## MgAgSeSO6 [Cm]
r²SCAN results
remark: doubtful: the cell and its end members may not have kept one structure
ΔH_mix relative to MgAgSe2O6 (C2/m) and MgAgS2O6 (C2/m): 37.15 meV per atom